Calculated properties

According to HSE03, Mg$_2$SSe in P3m1, #156 has a theoretical smallest direct gap of 3.675 eV.
At the HSEsol level, AsGaInP in R3m, #160 (+1.5% uniaxial strain along [0001]) shows a theoretical smallest direct gap of 0.529 eV.